Computed values

| compound | symmetry | functional | remark | reflectivity R(λ = 589 nm) [%] | n at 589 nm | imaginary refractive index (589 nm) | n at 193 nm | imaginary refractive index (193 nm) |
|---|---|---|---|---|---|---|---|---|
| MgCu2ZnO4 | Pmm2 | TASK | doubtful | 12.38 | 1.790 | 0.623 | 1.701 | 0.863 |